Computed values

Compound & Space group & Functional & Result \\
\hline
tetragonal AlLa₅BaO₂Te & P4/mmm & r²SCAN+rVV10 & surface energy of the most stable facet and termination 0.30 J/m^2 \\
trigonal In₃Ni & P-3m1 & r²SCAN & modulus of rigidity 33 GPa; elastic modulus 85 GPa \\
monoclinic W₄Gd₂O₁₅ & P2₁/c & r²SCAN & heat of formation -2.71 eV per atom \\
triclinic Cs₁₂Ag₅CuGeTa₅Te₅S₁₉ & P1 & r²SCAN+rVV10 & theoretical density 4.58 g/cc; E_hull (compound itself excluded from the hull) 61 meV/atom; cohesive energy per atom 4.14 eV per atom \\